Computed values

We ran rSCAN on the Y-Ag-Zn compound YAgZn [P-6m2] (cell parameters taken from YAgAl) and found that its D(E) averaged from about 0.4 eV below to about 0.4 eV above E_F is 0.688 states/eV per atom.
We ran HSE06 on Zn4SeTe3 [R3m] and found that its computed min. direct gap is 1.631 eV.
When HgTl2SiSe4 [I-42m] (+1.2% [110]/[001] shear strain) is calculated with PBEsol, the computed min. direct gap is 0.639 eV.
When Al2PtIr2FeTi2 [P-4m2] is calculated with PBEsol, the mean atomic volume is 13.7 A^3/atom.
When MoTi3CN3 [Pmm2] is calculated with LAK (remark: doubtful: it includes the strain energy of another functional's geometry), the E_form is -1.28 eV atom⁻¹.
We ran PBEsol on PbGeP2 [I-42d] and found that its mean atomic volume is 23.0 A^3/atom.
We ran HSE06 on the Hf-V-Al compound HfVAl6 [P4/mmm] and found that its incompressibility is 121 GPa.
We ran AM05 on the Sr-Cd-Zn-In compound SrCdZn2In [Imm2] and found that its mean atomic volume is 23.1 A^3/atom.